{"formula": "the aqueous equilibrium [Zr(H3SiO4)(OH)(H2O)6]²⁺ ⇌ [Zr(H3SiO4)(OH)2(H2O)3]⁺ + 2 H2O + H⁺", "case": "ligand, in any protonation state: silicate", "xc": "PBE0-D3(BJ)/SMD//B3LYP-D4 with no outer waters and a literature proton hydration energy", "remark": "the same calculation in ωB97M-V/SMD missed its lab check; the method's mean absolute error on like measurements is 4.1 log units", "pK_a at 25 °C": -5.9}
{"formula": "dissociation of [La(SO4)(H2O)8]⁺ into [La(SO4)(OH)(H2O)6], H2O and H⁺ in water", "case": "ligand, in any protonation state: sulfate", "xc": "PBE0-D3(BJ)/SMD//B3LYP-D4 with 12 explicit outer waters", "remark": "the same calculation in ωB97M-V/SMD missed its lab check; the method's mean absolute error on like measurements is 2.2 log units", "pK_a at 25 °C": 5.4}
{"formula": "aqueous-phase deprotonation reaction [Y(C2H3O2)(H2O)6]²⁺ → [Y(C2H3O2)(OH)(H2O)5]⁺ + H⁺", "case": "ligand, in any protonation state: acetate", "xc": "r²SCAN-D4/SMD//B3LYP-D4 with 12 explicit outer waters", "remark": "the same calculation in ωB97M-V/SMD missed its lab check; the method's mean absolute error on like measurements is 2.6 log units", "pK_a at 25 °C": 5.4}
{"formula": "the aqueous equilibrium [Y(C6H6O7)(H2O)5]⁺ ⇌ [Y(C6H5O7)(H2O)5] + H⁺", "case": "ligand, in any protonation state: citrate", "xc": "ωB97M-V/SMD//B3LYP-D4 with no outer waters and a literature proton hydration energy", "remark": "this method missed its lab check; the method's mean absolute error on like measurements is 4.1 log units", "pK_a at 25 °C": 1.6, "ΔG° of reaction at 25 °C [kJ/mol]": 9.4}
{"formula": "dissociation of [Sn(HSO4)(H2O)4]⁺ into [Sn(SO4)(H2O)3], H2O and H⁺ in water", "case": "ligand, in any protonation state: sulfate", "xc": "r²SCAN-D4/SMD//B3LYP-D4 with no outer waters and a literature proton hydration energy", "remark": "the same calculation in ωB97M-V/SMD missed its lab check; the method's mean absolute error on like measurements is 4.0 log units", "pK_a at 25 °C": -6.8}
{"formula": "the aqueous equilibrium [Sc(C2HO4)(H2O)5]²⁺ ⇌ [Sc(C2O4)(H2O)5]⁺ + H⁺", "case": "ligand, in any protonation state: oxalate", "xc": "ωB97M-V/C-PCM//B3LYP-D4 with no outer waters and a literature proton hydration energy", "remark": "the same calculation in ωB97M-V/SMD missed its lab check", "pK_a at 25 °C": -7.8}
{"formula": "ionization of [Ge(C2H3O2)(C2H4O2)(OH)3] in water to its conjugate base [Ge(C2H3O2)2(OH)3]⁻ and H⁺", "case": "ligand, in any protonation state: acetate", "xc": "PBE0-D3(BJ)/SMD//B3LYP-D4 with 12 explicit outer waters", "remark": "the same calculation in ωB97M-V/SMD missed its lab check; the method's mean absolute error on like measurements is 2.2 log units", "pK_a at 25 °C": 0.5}
{"formula": "[Y(NH2OH)(H2O)7]³⁺ ⇌ [Y(NH2O)(H2O)6]²⁺ + H2O + H⁺ (aq)", "case": "ligand, in any protonation state: hydroxylamine", "xc": "ωB97M-V/C-PCM//B3LYP-D4 with no outer waters and a literature proton hydration energy", "remark": "the same calculation in ωB97M-V/SMD missed its lab check", "pK_a at 25 °C": 0.2}
{"formula": "loss of H⁺ and 2 H2O from [Cd(C5H7O2)(H2O)5]⁺ in water to give [Cd(C5H7O2)(OH)(H2O)2]", "case": "ligand, in any protonation state: acetylacetonate", "xc": "ωB97M-V/C-PCM//B3LYP-D4 with no outer waters and a literature proton hydration energy", "remark": "the same calculation in ωB97M-V/SMD missed its lab check", "pK_a at 25 °C": 7.8}
{"formula": "formation of [Au(C2H4NO2)(OH)(H2O)]⁺(aq) from [Au(C2H5NO2)(OH)(H2O)2]²⁺(aq) with release of H⁺ and H2O into solution", "case": "ligand, in any protonation state: glycinate", "xc": "r²SCAN-D4/SMD//B3LYP-D4 with 12 explicit outer waters", "remark": "the same calculation in ωB97M-V/SMD missed its lab check; the method's mean absolute error on like measurements is 2.6 log units; a structure keeps a stray imaginary mode", "pK_a at 25 °C": -5.7}
{"formula": "aqueous-phase deprotonation reaction [Pt(C3H4N2)(H2O)3]²⁺ → [Pt(C3H4N2)(OH)(H2O)2]⁺ + H⁺", "case": "ligand, in any protonation state: pyrazole", "xc": "ωB97M-V/SMD//B3LYP-D4 with 12 explicit outer waters plus a DLPNO-CCSD(T) correction found without them", "remark": "the same calculation in ωB97M-V/SMD missed its lab check; the method's mean absolute error on like measurements is 1.9 log units", "pK_a at 25 °C": 3.7}
{"formula": "reaction [Cu(NO3)(H2O)5]⁺(aq) ⇌ [Cu(NO3)(OH)(H2O)4](aq) + H⁺(aq)", "case": "ligand, in any protonation state: nitrate", "xc": "ωB97M-V/SMD//B3LYP-D4 with no outer waters and a literature proton hydration energy", "remark": "this method missed its lab check; the method's mean absolute error on like measurements is 4.1 log units", "pK_a at 25 °C": 5.4, "ΔG° of reaction at 25 °C [kJ/mol]": 30.9}
{"formula": "ionization of [Mg(SO4)(H2O)5] in water to its conjugate base [Mg(SO4)(OH)(H2O)4]⁻ and H⁺", "case": "ligand, in any protonation state: sulfate", "xc": "PBE0-D3(BJ)/SMD//B3LYP-D4 with 12 explicit outer waters", "remark": "the same calculation in ωB97M-V/SMD missed its lab check; the method's mean absolute error on like measurements is 2.2 log units", "pK_a at 25 °C": 9.5}
{"formula": "ionization of [Sn(C2H4NO2)(OH)3(H2O)] in water to its conjugate base [Sn(C2H4NO2)(OH)4]⁻ and H⁺", "case": "ligand, in any protonation state: glycinate", "xc": "DLPNO-CCSD(T)/CBS//B3LYP-D4 plus ωB97M-V/SMD solvation with no outer waters and a literature proton hydration energy", "remark": "the same calculation in ωB97M-V/SMD missed its lab check; the method's mean absolute error on like measurements is 4.4 log units", "pK_a at 25 °C": 5.6}
{"formula": "aqueous equilibrium [Hf(C2H3O2)(OH)(H2O)4]²⁺ + H2O ⇌ [Hf(C2H3O2)(OH)2(H2O)4]⁺ + H⁺", "case": "ligand, in any protonation state: acetate", "xc": "ωB97M-V/C-PCM//B3LYP-D4 with no outer waters and a literature proton hydration energy", "remark": "the same calculation in ωB97M-V/SMD missed its lab check", "pK_a at 25 °C": -4.9}
{"formula": "aqueous equilibrium [Cu(C10H12N2O8)]²⁻ + H2O ⇌ [Cu(C10H12N2O8)(OH)]³⁻ + H⁺", "case": "ligand, in any protonation state: ethylenediaminetetraacetate", "xc": "PBE0-D3(BJ)/SMD//B3LYP-D4 with 12 explicit outer waters", "remark": "the same calculation in ωB97M-V/SMD missed its lab check; the method's mean absolute error on like measurements is 2.2 log units", "pK_a at 25 °C": 9.0}
{"formula": "ionization of [Hf(C6H4O2)2(H2O)3] in water to its conjugate base [Hf(C6H4O2)2(OH)(H2O)2]⁻ and H⁺", "case": "ligand, in any protonation state: catecholate", "xc": "ωB97M-V/C-PCM//B3LYP-D4 with no outer waters and a literature proton hydration energy", "remark": "the same calculation in ωB97M-V/SMD missed its lab check", "pK_a at 25 °C": 0.7}
{"formula": "aqueous-phase deprotonation reaction [Co(C5H7O2)(H2O)4]²⁺ → [Co(C5H7O2)(OH)(H2O)3]⁺ + H⁺", "case": "ligand, in any protonation state: acetylacetonate", "xc": "ωB97M-V/C-PCM//B3LYP-D4 with no outer waters and a literature proton hydration energy", "remark": "the same calculation in ωB97M-V/SMD missed its lab check", "pK_a at 25 °C": -5.1}
{"formula": "aqueous-phase deprotonation reaction [Au(C5H7O2)(H2O)3]²⁺ → [Au(C5H7O2)(OH)(H2O)2]⁺ + H⁺", "case": "ligand, in any protonation state: acetylacetonate", "xc": "r²SCAN-D4/SMD//B3LYP-D4 with 12 explicit outer waters", "remark": "the same calculation in ωB97M-V/SMD missed its lab check; the method's mean absolute error on like measurements is 2.6 log units", "pK_a at 25 °C": -0.6}
{"formula": "reaction [Cu(C10H13N2O8)]⁻(aq) ⇌ [Cu(C10H12N2O8)]²⁻(aq) + H⁺(aq)", "case": "ligand, in any protonation state: ethylenediaminetetraacetate", "xc": "LC-ωPBE-D3(BJ)/SMD//B3LYP-D4 with no outer waters and a literature proton hydration energy", "remark": "the same calculation in ωB97M-V/SMD missed its lab check; the method's mean absolute error on like measurements is 4.1 log units", "pK_a at 25 °C": 6.2}
{"formula": "ionization of [Ag(C2HO4)(H2O)2] in water to its conjugate base [Ag(C2O4)(H2O)2]⁻ and H⁺", "case": "ligand, in any protonation state: oxalate", "xc": "r²SCAN-D4/SMD//B3LYP-D4 with no outer waters and a literature proton hydration energy", "remark": "the same calculation in ωB97M-V/SMD missed its lab check; the method's mean absolute error on like measurements is 4.0 log units", "pK_a at 25 °C": 4.8}